Relaxed structures from a DFT study of SiH2I2 adsorbed on Si-terminated tetragonal WSi2(112) precovered with 18.5 W per nm²

They can include metastable forms and reference structures, such as a clean host or a free molecule. Learned potentials proposed many of the starting structures, and made any amorphous part.

A slab (H2I2Si61W47), relaxed in rev-vdW-DF2 with the first 48 atoms held:
112
Lattice="12.8777 0 0 -3.2607 9.6582 0 0 0 30" pbc="T T F"
Si 3.079 3.092 6
Si 9.518 3.092 6
Si -0.154 6.311 6
Si 6.285 6.311 6
Si 3.051 9.531 6
Si 9.49 9.531 6
Si 5.51 2.3 6.67
Si 11.949 2.3 6.67
Si 2.276 5.519 6.67
Si 8.715 5.519 6.67
Si -0.957 8.739 6.67
Si 5.482 8.739 6.67
W 1.479 1.485 7.321
W 7.918 1.485 7.321
W 4.685 4.705 7.321
W 11.124 4.705 7.321
W 1.451 7.924 7.321
W 7.89 7.924 7.321
Si 3.887 0.671 7.973
Si 10.326 0.671 7.973
Si 0.654 3.89 7.973
Si 7.093 3.89 7.973
Si 3.86 7.109 7.973
Si 10.299 7.109 7.973
Si 3.085 3.098 8.643
Si 9.524 3.098 8.643
Si -0.148 6.317 8.643
Si 6.29 6.317 8.643
Si 3.057 9.537 8.643
Si 9.496 9.537 8.643
W 5.493 2.283 9.294
W 11.932 2.283 9.294
W 2.26 5.503 9.294
W 8.699 5.503 9.294
W -0.973 8.722 9.294
W 5.465 8.722 9.294
Si 1.462 1.468 9.946
Si 7.901 1.468 9.946
Si 4.668 4.688 9.946
Si 11.107 4.688 9.946
Si 1.435 7.907 9.946
Si 7.874 7.907 9.946
Si 3.893 0.676 10.616
Si 10.332 0.676 10.616
Si 0.66 3.896 10.616
Si 7.099 3.896 10.616
Si 3.866 7.115 10.616
Si 10.304 7.115 10.616
W 3.072 3.08 11.299
W 9.508 3.08 11.273
W -0.154 6.308 11.305
W 6.265 6.311 11.277
W 3.054 9.517 11.306
W 9.478 9.532 11.302
Si 5.5 2.285 11.908
Si 8.708 5.526 11.862
Si -0.965 8.735 11.936
Si 11.912 2.274 11.961
Si 2.251 5.479 11.966
Si 5.445 8.7 11.952
Si 11.106 4.701 12.54
Si 1.461 1.487 12.614
Si 7.922 1.458 12.61
Si 4.678 4.689 12.594
Si 1.458 7.924 12.59
Si 7.871 7.918 12.575
W 3.929 0.666 13.214
W 7.113 3.938 13.161
W 10.305 7.16 13.218
W 10.311 0.677 13.279
W 0.653 3.899 13.272
W 3.845 7.077 13.281
Si 9.475 3.033 13.943
Si -0.133 6.269 13.91
Si 9.426 9.542 13.929
Si 3.062 3.088 13.954
Si 6.241 6.301 13.963
Si 3.082 9.489 13.997
Si 8.677 5.657 14.358
Si 5.792 2.309 14.513
Si 5.423 8.614 14.648
Si -0.911 8.854 14.611
Si 11.83 2.327 14.731
Si 2.187 5.409 14.78
W 10.982 4.735 15.084
W 1.392 1.551 15.218
W 4.846 4.607 15.233
W 7.833 7.871 15.21
W 1.472 8.008 15.212
W 7.984 1.323 15.358
W 3.9 1.504 15.972
W 7.888 3.901 15.98
W 10.474 0.607 16.119
W 0.407 3.954 16.23
W 3.776 6.876 16.236
W -0.928 6.872 16.281
W -2.836 9.024 16.408
W 6.522 6.128 16.737
W 9.21 6.194 16.749
W 2.934 3.919 16.835
W 2.917 9.616 16.769
W 10.312 3.061 16.89
W 5.868 2.688 17.053
W 5.364 8.616 17.125
W 1.463 6.215 17.292
W -0.296 9.126 17.255
W -0.34 1.694 17.432
I 0.256 9.018 19.929
H 9.941 8.191 20.101
I -0.254 1.749 20.175
Si -2.204 9.264 20.84
H -2.3 9.05 22.329

A slab (H2I2Si61W47), relaxed in rev-vdW-DF2 with the first 48 atoms held:
112
Lattice="12.8777 0 0 -3.2607 9.6582 0 0 0 30" pbc="T T F"
Si 3.079 3.092 6
Si 9.518 3.092 6
Si -0.154 6.311 6
Si 6.285 6.311 6
Si 3.051 9.531 6
Si 9.49 9.531 6
Si 5.51 2.3 6.67
Si 11.949 2.3 6.67
Si 2.276 5.519 6.67
Si 8.715 5.519 6.67
Si -0.957 8.739 6.67
Si 5.482 8.739 6.67
W 1.479 1.485 7.321
W 7.918 1.485 7.321
W 4.685 4.705 7.321
W 11.124 4.705 7.321
W 1.451 7.924 7.321
W 7.89 7.924 7.321
Si 3.887 0.671 7.973
Si 10.326 0.671 7.973
Si 0.654 3.89 7.973
Si 7.093 3.89 7.973
Si 3.86 7.109 7.973
Si 10.299 7.109 7.973
Si 3.085 3.098 8.643
Si 9.524 3.098 8.643
Si -0.148 6.317 8.643
Si 6.29 6.317 8.643
Si 3.057 9.537 8.643
Si 9.496 9.537 8.643
W 5.493 2.283 9.294
W 11.932 2.283 9.294
W 2.26 5.503 9.294
W 8.699 5.503 9.294
W -0.973 8.722 9.294
W 5.465 8.722 9.294
Si 1.462 1.468 9.946
Si 7.901 1.468 9.946
Si 4.668 4.688 9.946
Si 11.107 4.688 9.946
Si 1.435 7.907 9.946
Si 7.874 7.907 9.946
Si 3.893 0.676 10.616
Si 10.332 0.676 10.616
Si 0.66 3.896 10.616
Si 7.099 3.896 10.616
Si 3.866 7.115 10.616
Si 10.304 7.115 10.616
W 3.067 3.08 11.308
W 9.509 3.082 11.271
W -0.152 6.308 11.296
W 6.266 6.301 11.279
W 3.056 9.516 11.301
W 9.472 9.535 11.31
Si 5.499 2.273 11.919
Si 8.704 5.518 11.878
Si 5.452 8.699 11.932
Si 11.915 2.273 11.955
Si 2.256 5.484 11.957
Si -0.981 8.734 11.958
Si 11.105 4.704 12.523
Si 1.453 1.495 12.63
Si 7.934 1.46 12.599
Si 4.68 4.677 12.6
Si 1.461 7.929 12.576
Si 7.873 7.917 12.571
W 3.93 0.661 13.213
W 10.315 0.676 13.249
W 7.122 3.914 13.169
W 10.285 7.155 13.23
W 0.647 3.908 13.285
W 3.854 7.073 13.277
Si -0.111 6.308 13.882
Si 9.457 3.006 14.008
Si 3.044 3.09 13.989
Si 6.249 6.281 13.966
Si 3.112 9.517 14.006
Si 9.446 9.52 14.023
Si 8.649 5.615 14.415
Si 5.802 2.282 14.548
Si 5.45 8.633 14.561
Si 11.888 2.404 14.679
Si 2.233 5.477 14.749
Si -0.969 8.944 14.698
W 10.986 4.791 15.053
W 4.855 4.598 15.229
W 7.817 7.86 15.201
W 1.452 8.09 15.166
W 1.344 1.595 15.257
W 8.031 1.27 15.418
W 10.651 0.662 16.024
W 3.87 1.476 15.95
W 7.662 3.842 16.013
W 0.426 4.198 16.194
W -0.903 6.922 16.232
W 3.841 6.904 16.219
W -2.908 8.744 16.602
W 10.281 3.086 16.788
W 2.94 3.989 16.83
W 6.561 6.105 16.753
W 9.271 6.112 16.788
W 2.912 9.355 16.922
W 5.564 8.627 17.001
W 5.895 2.436 17.104
W -0.244 9.166 17.325
W -0.183 1.965 17.391
W 1.523 6.469 17.361
H 9.4 7.639 17.969
Si 0.997 0.192 18.772
I 1.017 4.081 19.096
I 1.594 8.55 19.343
H -2.553 9.391 20.181
